First-principles data

## PbSiCSn (Pmm2, #25), nanosheet, 3-layer stack
vdW-DF-cx results
remark: doubtful
workfunction: 4.3 eV

## TaWSe₄ (Pmmn, #59), nanosheet, 1L
LDA results
N(E) within ~0.2 eV of EF: 0.581 states/eV per atom

## alpha-lithium aluminate (R3̄m, #166), Al-site Pb (Pb_Al), in-plane biaxial strain of +1%, (0001) orientation (pseudocubic {111}), 1-in-13 substitution
PBEsol results
net spin magnetization integrated over the cell: 1 μB
largest atomic spin magnetic moment: 0.277 μB

## diamond cubic silicon (Fd3̄m, #227), (001) slab, 13.7 Å thick hydrogen-passivated film
WC results
ionization energy: 4.9 eV

## BaSrTiZrO₆ (Pmmm, #47)
PBEsol results
remark: doubtful: the cell and its end members may not have kept one structure
E_mix (ref. Ba₂TiZrO₆ and Sr₂TiZrO₆, both P4/mmm): 2.561 meV/atom

## In₂GaAs₃ (P3m1, #156), (112̄0) slab, film 6.3 angstroms in thickness
HSEsol results
computed min. direct gap: 1.288 eV

## ScCdInO4 (R3m), Pb substituting for In, 1 in 4
LDA results
remark: doubtful
net spin magnetization integrated over the cell: 0.108 μB
largest atomic spin magnetic moment: 0.016 μB

## KLaTi₂O₆ (Pmm2, #25), K-site Na (Na_K), substituted fraction x = 1/4
PBEsol results
unit cell dimension a: 3.884 Å
b lattice parameter: 7.800 Å
c-axis lattice parameter: 3.865 Å
average nearest-neighbor distance at the 12-coordinate dopant site: 2.811 Å
relative change in volume per atom: -0.716 %

## Suzuki phase Na₆CdCl₈
PBE results
isotropic shear modulus μ (Hill approximation): 11.77 GPa
VRH Young's modulus: 29.62 GPa
single-crystal elastic constant C11: 38.48 GPa
single-crystal elastic constant C12: 11.38 GPa
single-crystal elastic constant C44: 10.71 GPa
Hill-averaged Poisson ratio: 0.258

## TiVS₂Se₂, nanosheet
PBEsol results
net magnetization: 0.1 Bohr magnetons per atom

## SnSi₆C (P1, #1)
PBEsol results
unit cell dimension a: 3.692 Å
b lattice parameter: 6.400 Å
c-axis lattice parameter: 6.568 Å

## MnCoS2 (R-3m)
MACE-MPA-0 (machine-learned potential) results
bulk modulus B0: 82 GPa

## Ca₂MgCdN₂I₂ (Cmm2, #35)
PBEsol results
CBM effective mass: 0.27 m₀

## WMoSO₃, nanosheet
PBEsol+U results
computed energy band gap: 1.1 eV

## Ti₄Si₃Ge (P2/m, #10), Ti-site Ta (Ta_Ti) (site 1 of 2), x_Ta = 6.25%
PBE results
N(E) within ~0.4 eV of EF: 0.574 states/eV per atom

## HfZrN (Pmn2₁, #31), (100) slab, film 8.1 angstroms in thickness
PBEsol results
N(E) within ~0.2 eV of EF: 0.795 states/eV per atom

## GeSi2N4 (Cc), C substituting for N (site 2 of 4), 1 in 16
PBE results
unit cell dimension a: 6.601 Å
b lattice parameter: 9.385 Å
c-axis lattice parameter: 5.763 Å
average nearest-neighbor distance at the 3-coordinate dopant site: 1.862 Å
relative change in volume per atom: 1.185 %

## CdBe4S3Se2 (R3m), (11-20) surface, 5.4 Å film
r2SCAN results
EA: 3.5 eV

## Al₄PAs₃ (Amm2, #38), Al-site Sn (Sn_Al) (next to 2 As and 2 P), substituted fraction x = 1/32
MACE-MPA-0 (machine-learned potential) results
substitution energy: 1.1 eV

## RuGeO₄ (Cmmm, #65), (010) slab, film 12.7 angstroms in thickness
SevenNet-l3i5 (machine-learned potential) results
E_surf: 1.2 J/m²

## GeSiO₄ (Cc, #9), (010) slab, film 13.3 angstroms in thickness
HSE06@PBE results
ionization energy: 8.2 eV

## LiPbOI (C2/m, #12)
HSE06@PBE results
computed widest band gap in the vicinity of the Fermi level: 3.260 eV
computed gap between the highest occupied and lowest unoccupied levels: 3.260 eV

## WMo₂ (Fmmm, #69), (001) slab, film 6.6 angstroms in thickness
r2SCAN results
remark: doubtful: it includes the strain energy of another functional's geometry
E_surf: 3.1 J/m²

## NiAgAl₂ (R3̄m, #166), (112̄0) slab, film 4.2 angstroms in thickness
MACE-MPA-0 (machine-learned potential) results
E_surf: 1.1 J/m²